Simulation summary

Cu₂HgC₄N₄ [Pmmm]
functional: r2SCAN+rVV10
density: 6.13 g/cm³
energy above competing phases: 197 meV/atom
cohesive energy: 5.19 eV/atom
states at Fermi level: 0.07 per eV per atom

dwornikite (NiSO₄·H₂O)
functional: r2SCAN+U+rVV10
density: 3.41 g/cm³
energy above competing phases: -41 meV/atom
measured: density 3.357 g/cm³ (monoclinic, 293 K, X-ray density, powder X-ray diffraction)

ThNi₂Sn₂ [P4/nmm]
functional: DFT-r2SCAN
density: 9.90 g/cm³
energy above competing phases: -7 meV/atom
cohesive energy: 4.88 eV/atom
states at Fermi level: 0.45 per eV per atom

Li₆Cu₂ZnO₆ [C2/m]
functional: DFT-r2SCAN
density: 3.72 g/cm³
energy above competing phases: 29 meV/atom
cohesive energy: 4.01 eV/atom

silver tetrachloroaluminate (AgAlCl₄) [P2₁/c]
functional: r2SCAN+rVV10
density: 3.06 g/cm³
energy above competing phases: -3 meV/atom
cohesive energy: 3.49 eV/atom

TaCr2B4P [P-6m2]
functional: DFT-r2SCAN
density: 7.78 g/cm³
cohesive energy: 5.91 eV/atom
states at Fermi level: 0.26 per eV per atom

CaZrN₂ [R3̄m]
functional: DFT-r2SCAN
density: 4.98 g/cm³
cohesive energy: 6.10 eV/atom

BaBi₂F₈ [I222]
functional: DFT-PBE
density: 6.92 g/cm³
energy above competing phases: 37 meV/atom
cohesive energy: 4.27 eV/atom

Co₅Ru₁₃H₂ [P3m1]
functional: DFT-PBEsol
density: 11.59 g/cm³
states at Fermi level: 0.79 per eV per atom

AgMnSbBr₆ [P312]
functional: r2SCAN+U+rVV10
density: 4.84 g/cm³
energy above competing phases: 11 meV/atom

AgTaCl7 [P-1]
functional: r2SCAN+rVV10
density: 3.77 g/cm³
energy above competing phases: 15 meV/atom
cohesive energy: 3.58 eV/atom

Mn₆Au₂Sn [Fmmm]
functional: DFT-r2SCAN
density: 9.68 g/cm³
energy above competing phases: 88 meV/atom
cohesive energy: 3.44 eV/atom
states at Fermi level: 0.57 per eV per atom

Li₂BeSi₅N₈ [P1]
functional: DFT-r2SCAN
density: 3.12 g/cm³
cohesive energy: 5.56 eV/atom

La2PtGe6 [Cmmm]
functional: DFT-r2SCAN
density: 7.44 g/cm³
energy above competing phases: 147 meV/atom
cohesive energy: 4.65 eV/atom
states at Fermi level: 0.43 per eV per atom

magnesium metavanadate (MgV₂O₆) [C2]
functional: r2SCAN+U
density: 1.83 g/cm³

L21 Au₂MnIn
functional: DFT-r2SCAN
density: 13.00 g/cm³
energy above competing phases: 67 meV/atom
cohesive energy: 3.37 eV/atom
states at Fermi level: 0.36 per eV per atom

LaAuZn4Si2 [P4/mmm]
functional: DFT-r2SCAN
density: 7.43 g/cm³
energy above competing phases: -19 meV/atom
cohesive energy: 3.25 eV/atom
states at Fermi level: 0.20 per eV per atom

TbErCl₆ [P3̄]
functional: DFT-r2SCAN
density: 4.63 g/cm³
energy above competing phases: 29 meV/atom

Al₂O₂ClF [P2₁/m]
functional: r2SCAN+rVV10
density: 2.98 g/cm³
cohesive energy: 5.64 eV/atom

Tl3VI6 [R3]
functional: r2SCAN+U+rVV10
density: 5.85 g/cm³
energy above competing phases: 69 meV/atom

Li₅AuO₄ [Fddd]
functional: DFT-r2SCAN
density: 4.85 g/cm³
energy above competing phases: -17 meV/atom
cohesive energy: 3.93 eV/atom

KMn₅O₁₀ [P1̄]
functional: r2SCAN+U
density: 4.17 g/cm³
energy above competing phases: 10 meV/atom

LaAuAs2 [Pnma]
functional: DFT-r2SCAN
density: 8.83 g/cm³
energy above competing phases: 9 meV/atom
cohesive energy: 4.20 eV/atom
states at Fermi level: 0.12 per eV per atom

LaScNiP2 [P63mc]
functional: DFT-r2SCAN
density: 5.31 g/cm³
energy above competing phases: 7 meV/atom
cohesive energy: 5.37 eV/atom
states at Fermi level: 0.03 per eV per atom